{"formula": "free pair of neutral xenon and bismuth atoms", "case": "ΔE = E_pair − ΣE_atom, lowest electronic state identified", "xc": "scalar-relativistic MP2", "remark": "not checked against measurements", "interaction energy at a separation of 0.8 Å [eV]": 994.4, "interaction energy at a separation of 0.9 Å [eV]": 631.5, "interaction energy at a separation of 1 Å [eV]": 406.0, "interaction energy at a separation of 1.1 Å [eV]": 266.0}
{"formula": "free pair of neutral chromium and silver atoms", "case": "ΔE = E_pair − ΣE_atom, lowest electronic state identified", "xc": "scalar-relativistic LDA", "remark": "not checked against measurements", "interaction energy at a separation of 0.25 Å [eV]": 11433.9, "interaction energy at a separation of 0.3 Å [eV]": 7373.8, "interaction energy at a separation of 0.35 Å [eV]": 4953.0, "interaction energy at a separation of 0.4 Å [eV]": 3453.0, "interaction energy at a separation of 0.45 Å [eV]": 2478.9, "interaction energy at a separation of 0.5 Å [eV]": 1829.5}
{"formula": "free pair of neutral molybdenum and thallium atoms", "case": "ΔE = E_pair − ΣE_atom, lowest electronic state identified", "xc": "scalar-relativistic r²SCAN", "remark": "not checked against measurements", "interaction energy at a separation of 0.9 Å [eV]": 451.9, "interaction energy at a separation of 1 Å [eV]": 283.8}
{"formula": "an isolated pair of neutral Na and Au atoms", "case": "lowest electronic state found, relative to the separate atoms", "xc": "scalar-relativistic ωB97M-V", "remark": "not checked against measurements", "interaction energy at a separation of 1.2 Å [eV]": 44.54, "interaction energy at a separation of 1.3 Å [eV]": 28.72, "interaction energy at a separation of 1.4 Å [eV]": 18.31, "interaction energy at a separation of 1.5 Å [eV]": 11.49, "interaction energy at a separation of 1.6 Å [eV]": 6.951, "interaction energy at a separation of 1.8 Å [eV]": 1.809}
{"formula": "free pair of neutral nitrogen and cobalt atoms", "case": "ΔE = E_pair − ΣE_atom, lowest electronic state identified", "xc": "scalar-relativistic CCSD(T)", "remark": "not checked against measurements", "interaction energy at a separation of 0.4 Å [eV]": 764.9, "interaction energy at a separation of 0.5 Å [eV]": 387.3, "interaction energy at a separation of 0.6 Å [eV]": 194.5, "interaction energy at a separation of 0.7 Å [eV]": 101.4, "interaction energy at a separation of 0.8 Å [eV]": 54.83, "interaction energy at a separation of 0.9 Å [eV]": 30.10}
{"formula": "free pair of neutral lithium and silver atoms", "case": "ΔE = E_pair − ΣE_atom, lowest electronic state identified", "xc": "scalar-relativistic r²SCAN", "remark": "not checked against measurements", "interaction energy at a separation of 0.35 Å [eV]": 832.9, "interaction energy at a separation of 0.4 Å [eV]": 584.2, "interaction energy at a separation of 0.45 Å [eV]": 420.3, "interaction energy at a separation of 0.5 Å [eV]": 310.0, "interaction energy at a separation of 0.6 Å [eV]": 179.9, "interaction energy at a separation of 0.7 Å [eV]": 110.3}
{"formula": "free pair of neutral fluorine and ruthenium atoms", "case": "ΔE = E_pair − ΣE_atom, lowest electronic state identified", "xc": "scalar-relativistic MP2", "remark": "not checked against measurements; less sure, as one determinant describes the pair poorly", "interaction energy at a separation of 1.6 Å [eV]": -2.966}
{"formula": "an isolated pair of neutral Mn and Ni atoms", "case": "lowest electronic state found, relative to the separate atoms", "xc": "scalar-relativistic ωB97M-V", "remark": "not checked against measurements", "interaction energy at a separation of 2 Å [eV]": -0.122}
{"formula": "free pair of neutral lithium and carbon atoms", "case": "ΔE = E_pair − ΣE_atom, lowest electronic state identified", "xc": "scalar-relativistic MP2", "remark": "not checked against measurements", "interaction energy at a separation of 1.2 Å [eV]": 2.499, "interaction energy at a separation of 1.3 Å [eV]": 0.501, "interaction energy at a separation of 1.4 Å [eV]": -0.832, "interaction energy at a separation of 1.5 Å [eV]": -1.692}
{"formula": "an isolated pair of neutral Ag and Pb atoms", "case": "lowest electronic state found, relative to the separate atoms", "xc": "scalar-relativistic Hartree-Fock", "remark": "not checked against measurements", "interaction energy at a separation of 0.4 Å [eV]": 8506.1, "interaction energy at a separation of 0.45 Å [eV]": 5950.1, "interaction energy at a separation of 0.5 Å [eV]": 4307.1, "interaction energy at a separation of 0.6 Å [eV]": 2421.7, "interaction energy at a separation of 0.7 Å [eV]": 1407.9, "interaction energy at a separation of 0.8 Å [eV]": 839.7}
{"formula": "free pair of neutral chlorine and calcium atoms", "case": "ΔE = E_pair − ΣE_atom, lowest electronic state identified", "xc": "scalar-relativistic r²SCAN", "remark": "not checked against measurements", "interaction energy at a separation of 0.45 Å [eV]": 1048.7, "interaction energy at a separation of 0.5 Å [eV]": 792.0, "interaction energy at a separation of 0.6 Å [eV]": 483.5, "interaction energy at a separation of 0.7 Å [eV]": 316.0, "interaction energy at a separation of 0.8 Å [eV]": 205.1, "interaction energy at a separation of 0.9 Å [eV]": 130.3}
{"formula": "free pair of neutral titanium and lutetium atoms", "case": "ΔE = E_pair − ΣE_atom, lowest electronic state identified", "xc": "scalar-relativistic PBE0", "remark": "not checked against measurements", "interaction energy at a separation of 0.3 Å [eV]": 8793.0, "interaction energy at a separation of 0.35 Å [eV]": 5849.7, "interaction energy at a separation of 0.4 Å [eV]": 3987.6, "interaction energy at a separation of 0.45 Å [eV]": 2765.8, "interaction energy at a separation of 0.5 Å [eV]": 1966.7, "interaction energy at a separation of 0.6 Å [eV]": 1066.1}
{"formula": "free pair of neutral sodium and manganese atoms", "case": "ΔE = E_pair − ΣE_atom, lowest electronic state identified", "xc": "scalar-relativistic CCSD(T)", "remark": "not checked against measurements", "interaction energy at a separation of 2 Å [eV]": 2.330, "interaction energy at a separation of 2.2 Å [eV]": 1.274, "interaction energy at a separation of 2.4 Å [eV]": 0.607, "interaction energy at a separation of 2.6 Å [eV]": 0.207, "interaction energy at a separation of 2.8 Å [eV]": -0.015}
{"formula": "free pair of neutral chlorine and rhenium atoms", "case": "ΔE = E_pair − ΣE_atom, lowest electronic state identified", "xc": "scalar-relativistic PBE0", "remark": "not checked against measurements", "interaction energy at a separation of 0.7 Å [eV]": 565.7, "interaction energy at a separation of 0.8 Å [eV]": 343.6, "interaction energy at a separation of 0.9 Å [eV]": 210.8}
{"formula": "free pair of neutral boron and hafnium atoms", "case": "ΔE = E_pair − ΣE_atom, lowest electronic state identified", "xc": "scalar-relativistic ωB97M-V", "remark": "not checked against measurements", "interaction energy at a separation of 0.15 Å [eV]": 10614.8, "interaction energy at a separation of 0.2 Å [eV]": 5845.0, "interaction energy at a separation of 0.25 Å [eV]": 3541.4, "interaction energy at a separation of 0.3 Å [eV]": 2304.3, "interaction energy at a separation of 0.35 Å [eV]": 1563.2, "interaction energy at a separation of 0.4 Å [eV]": 1086.7}
{"formula": "free pair of neutral nickel and tin atoms", "case": "ΔE = E_pair − ΣE_atom, lowest electronic state identified", "xc": "scalar-relativistic PBE0", "remark": "not checked against measurements", "interaction energy at a separation of 1.3 Å [eV]": 38.34, "interaction energy at a separation of 1.4 Å [eV]": 23.89, "interaction energy at a separation of 1.5 Å [eV]": 14.55, "interaction energy at a separation of 1.6 Å [eV]": 8.286, "interaction energy at a separation of 1.8 Å [eV]": 1.728, "interaction energy at a separation of 2 Å [eV]": -0.847}